Computed values

[PBEsol on HSE06 geometries] β-Si₃N₄ (P6₃/m), technetium on the silicon site, charge -2, spin 1/2, about C1 symmetry, nucleus: N with 2 Si at 1.64 to 1.65 Å and 1 Tc at 1.96 Å, 1.96 Å from the atom with the most spin: ¹⁴N isotropic hyperfine coupling constant = 3.73 MHz, axial part b of the ¹⁴N hyperfine interaction (A∥ = a_iso + 2b) = 2.78 MHz, ¹⁴N quadrupole coupling constant e²qQ/h = 0.74 MHz, ∫(ρ↑ − ρ↓) dV over the atom's Voronoi cell = 0.062 electrons
[PBEsol on HSE06 geometries] wurtzite GaN (P6₃mc), complex of oxygen on the nitrogen site and lithium on the gallium site, charge 0, spin 1/2, about Cs symmetry, nucleus: N with 3 Ga at 1.94 Å, with the most spin: ¹⁴N isotropic hyperfine coupling constant = 16.0 MHz, axial part b of the ¹⁴N hyperfine interaction (A∥ = a_iso + 2b) = 23.6 MHz, ¹⁴N quadrupole coupling constant e²qQ/h = 1.98 MHz, ∫(ρ↑ − ρ↓) dV over the atom's Voronoi cell = 0.514 electrons
[PBEsol on HSE06 geometries] 2H-AlN, tungsten on the aluminum site, charge 0, spin 3/2, about Cs symmetry, nucleus: N with 3 Al at 1.87 to 1.89 Å and 1 W at 2.00 Å, 2.0 Å from the atom with the most spin, mean of 2 alike (remark: the ground state is unsure): ¹⁴N isotropic hyperfine coupling constant = -0.18 MHz, axial part b of the ¹⁴N hyperfine interaction (A∥ = a_iso + 2b) = 1.22 MHz, ¹⁴N quadrupole coupling constant e²qQ/h = -0.54 MHz, ∫(ρ↑ − ρ↓) dV over the atom's Voronoi cell = 0.134 electrons
[HSE06] h-BN (P63/mmc), Be on B's site, at the measured lattice, charge 0, spin 1/2, about C2v symmetry, nucleus: N with 3 B at 1.44 to 1.45 Å, 2.45 Å from the atom with the most spin, mean of 2 alike: ¹⁴N isotropic hyperfine coupling constant = 1.89 MHz, axial part b of the ¹⁴N hyperfine interaction (A∥ = a_iso + 2b) = 2.54 MHz, ¹⁴N quadrupole coupling constant e²qQ/h = -0.46 MHz, quadrupole asymmetry parameter = 0.70, ∫(ρ↑ − ρ↓) dV over the atom's Voronoi cell = 0.048 electrons, s contribution to the site's PAW-sphere spin magnetisation = 0.001 electrons
[DD-PBE0 on HSE06 geometries] sapphire (Al₂O₃), complex of nitrogen on the oxygen site and fluorine on the oxygen site, charge -1, spin 1/2, about C1 symmetry, nucleus: N with 4 Al at 1.83 to 1.90 Å, part of the defect, 3.24 Å from the atom with the most spin (remark: this charge is never the stable one): ¹⁴N isotropic hyperfine coupling constant = 11.9 MHz, axial part b of the ¹⁴N hyperfine interaction (A∥ = a_iso + 2b) = 0.80 MHz, ¹⁴N quadrupole coupling constant e²qQ/h = -0.66 MHz, ∫(ρ↑ − ρ↓) dV over the atom's Voronoi cell = 0.023 electrons
[r2SCAN on HSE06 geometries] Si2N2O (Cmc21), Al on Si's site next to Al on Si's site, charge +1, spin 3/2, about C1 symmetry, nucleus: N with 2 Si at 1.77 Å and 1 Al at 1.90 Å, 2.88 Å from the atom with the most spin (remark: in a test radical the isotropic part was over 25% off the all-electron value): ¹⁴N isotropic hyperfine coupling constant = 12.8 MHz, axial part b of the ¹⁴N hyperfine interaction (A∥ = a_iso + 2b) = 10.3 MHz
[HSE06] monoclinic ZrO2 (P21/c), N on O's site next to Si on Zr's site, charge 0, spin 1/2, on the O site with 4 Zr at a mean 2.21 Å, about C1 symmetry, nucleus: N with 1 Si at 1.77 Å and 3 Zr at 2.42 to 2.86 Å, part of the defect and with the most spin (remark: this charge is never the stable one): ¹⁴N isotropic hyperfine coupling constant = 25.4 MHz, axial part b of the ¹⁴N hyperfine interaction (A∥ = a_iso + 2b) = 36.0 MHz, ¹⁴N quadrupole coupling constant e²qQ/h = 4.89 MHz, quadrupole asymmetry parameter = 0.78, ∫(ρ↑ − ρ↓) dV over the atom's Voronoi cell = 0.790 electrons, s contribution to the site's PAW-sphere spin magnetisation = 0.019 electrons
[HSE06] α-quartz GeO2 (P3121), N on O's site next to interstitial H, charge +1, spin 1/2, about C1 symmetry, nucleus: N with 1 H at 1.04 Å and 2 Ge at 1.91 to 1.92 Å, part of the defect and with the most spin: ¹⁴N isotropic hyperfine coupling constant = 40.2 MHz, axial part b of the ¹⁴N hyperfine interaction (A∥ = a_iso + 2b) = 43.6 MHz, ¹⁴N quadrupole coupling constant e²qQ/h = 3.58 MHz, quadrupole asymmetry parameter = 0.14, ∫(ρ↑ − ρ↓) dV over the atom's Voronoi cell = 0.866 electrons, s contribution to the site's PAW-sphere spin magnetisation = 0.026 electrons
[DD-PBE0 on HSE06 geometries] cubic In₂O₃, complex of tin on the indium site and nitrogen on the oxygen site, charge +1, spin 1/2, on the In site with 6 O at a mean 2.18 Å, about C1 symmetry, nucleus: N with 1 Sn at 2.12 Å and 3 In at 2.17 to 2.51 Å, part of the defect and with the most spin: ¹⁴N isotropic hyperfine coupling constant = 23.7 MHz, axial part b of the ¹⁴N hyperfine interaction (A∥ = a_iso + 2b) = 36.7 MHz, ¹⁴N quadrupole coupling constant e²qQ/h = 5.01 MHz, ∫(ρ↑ − ρ↓) dV over the atom's Voronoi cell = 0.830 electrons
[PBEsol on HSE06 geometries] monoclinic HfO₂ (P2₁/c), complex of scandium on the hafnium site and nitrogen on the oxygen site, charge -1, spin 1/2, on the O site with 4 Hf at a mean 2.20 Å, about C1 symmetry, nucleus: N with 3 Hf at 2.13 to 2.19 Å and 1 Sc at 2.53 Å, part of the defect and with the most spin (remark: this charge is never the stable one): ¹⁴N isotropic hyperfine coupling constant = 13.4 MHz, axial part b of the ¹⁴N hyperfine interaction (A∥ = a_iso + 2b) = 31.2 MHz, ¹⁴N quadrupole coupling constant e²qQ/h = 5.61 MHz, ∫(ρ↑ − ρ↓) dV over the atom's Voronoi cell = 0.702 electrons
[PBEsol on HSE06 geometries] C (Fd-3m), B on C's site next to N on C's site, charge -1, spin 1/2, about Cs symmetry, nucleus: N with 2 C at 1.45 Å and 1 B at 1.52 Å, part of the defect, 2.0 Å from the atom with the most spin: ¹⁴N isotropic hyperfine coupling constant = 84.4 MHz, axial part b of the ¹⁴N hyperfine interaction (A∥ = a_iso + 2b) = 10.9 MHz, ¹⁴N quadrupole coupling constant e²qQ/h = -3.49 MHz, ∫(ρ↑ − ρ↓) dV over the atom's Voronoi cell = 0.197 electrons